Calculated properties

trigonal Ti₃Mo₃Al₂C₄ in #156, tin at the aluminum position (SnAl) (next to 6 Al and 6 Mo), 25% Sn
functional: AM05
density of states within about 0.4 eV of the Fermi level: 0.460 states/eV per atom

ScYAlN3 in P3m1, (11-20) surface, 6.3 Å film
functional: PBE
electron affinity: 1.9 eV

Ru3Ga in P63/mmc
functional: LDA
magnetic moment: 0.0 μB per atom

monoclinic CuAu₂ in #15, (001) surface, 6.8 Å film
functional: PBEsol
density of states within about 0.2 eV of the Fermi level: 0.267 states/eV per atom

CuNi3Al4 in Im-3m
functional: MACE-MPA-0 (machine-learned potential)
shear modulus (Hill average): 63.93 GPa
Young's modulus (Hill average): 169.6 GPa
highest zone-centre vibration of the computed cell: 344.9 cm⁻¹
energy of mixing from NiAl and CuAl in the Pm-3m structure: -20.30 meV/atom

Na6Cl5Br in C2/m
functional: PBEsol
calculated widest gap near the Fermi level: 4.468 eV
calculated gap between filled and empty levels: 4.468 eV

monoclinic ordered In₀.₆₂₅Ga₀.₃₇₅Te in #5
functional: PET-OMat-S (machine-learned potential)
volume: 32 Å³ per atom

tetragonal CuO (copper(II) oxide) in #131, (101) surface, 10.1 Å film
functional: PBEsol
density of states within about 0.2 eV of the Fermi level: 0.600 states/eV per atom